unsupported 8-cation-layer (010) slab cleaved from ferroelectric o-Hf₀.₅Zr₀.₅O₂ (Pca21), polarization along the c axis, alternating Hf/Zr layers, coverage of 2 H₂O per 27 Å² on each surface by r²SCAN on r²SCAN+rVV10 geometries (remark: the same calculation in r2SCAN+rVV10 missed its lab check) → surface energy γ (mean of both faces, relative to the crystal and free H2O at 0 K) -0.17 J/m2, average adsorption energy E_ads per H₂O molecule, referenced to the clean slab (negative if favourable) -1.771 eV